Task: estimate the rVV10 result for C7H3ClN2O2 in P-1 (remark: doubtful).
Answer: hole conductivity effective mass (directional harmonic mean) 3.870 mₑ

Q: What does PET-OMAD-S (machine-learned potential) give for MgZn5O6 in C222, No. 21 ((010) plane strained biaxially by -0.8%)?
A: The atomic volume is 12 Å^3/atom.

Task: estimate the r2SCAN+D3(BJ) result for YFeI in P-3m1, No. 164.
Answer: formation energy -0.8 eV/atom

Q: What does HISS give for NiNb2Se6 in C2/m, No. 12?
A: The density of electronic states g(E) within roughly 0.2 eV on either side of the Fermi level is 0.146 states/eV per atom.